Calculated properties

| formula | case | method | remark | result |
|---|---|---|---|---|
| gaseous GaMe2(AsH3) | name: (arsine)dimethylgallium | binary-encounter-Bethe (BEB) theory on G0W0 levels//ωB97X-D3(BJ) | this method missed its lab check | peak electron-impact TICS 16.1 Å² |
| gaseous Hf(NH2)2(NMe2) | name: diamido(dimethylamido)hafnium | binary-encounter-Bethe (BEB) theory on G0W0 levels//ωB97X-D3(BJ) | not checked against measurements | peak electron-impact TICS 20.5 Å²; peak position of the electron-impact ionization cross section 69 eV |